* ZnPSeS2 (P-1): GW (G0W0 from r2SCAN) theoretical electronic band gap 3.2 eV